Simulation summary

| Crystal | Space group | Method | Result |
|---|---|---|---|
| La8Co2Ru | C2/m | r2SCAN | mean Bader atomic volume of lanthanum 32.7 Å³; mean Bader atomic volume of cobalt 26.4 Å³; mean Bader atomic volume of ruthenium 31.7 Å³ |
| ZrRuGa2 | P21/m | r2SCAN | mean Bader atomic volume of zirconium 14.5 Å³; mean Bader atomic volume of ruthenium 19.9 Å³; mean Bader atomic volume of gallium 15.8 Å³ |